crystal	case	method	remark	result
3L WS2/MoS2/WS2 (AbA BcB CaC, bottom → top)	stacking listed bottom to top, anions in uppercase, layers strained to a common in-plane lattice constant	optB86b-vdW	not checked against measurements	lattice constant 3.166 Å; interlayer binding energy (per interface) 25.13 meV/Å²; electrostatic potential step (vacuum above minus below) -116.5 mV; out-of-plane 2D polarization (positive upward) -1.032 pC/m
0°-aligned InSe bilayer with one layer shifting laterally from AbbA BccB to AbbA CaaC registry	ε_xx = ε_yy = -4%, atomic planes listed from the bottom, A/B/C for anions and a/b/c for cations	rev-vdW-DF2	not checked against measurements	lattice constant (fixed at the lone layer's with this strain) 3.873 Å; change in the electrostatic potential step (vacuum above minus below) 34.1 mV; switchable 2D polarization (half the magnitude of the change in the vertical dipole per area) 0.151 pC/m; 2D elastic constant C11 of one layer 66.5 N/m; 2D elastic constant C12 of one layer 22.5 N/m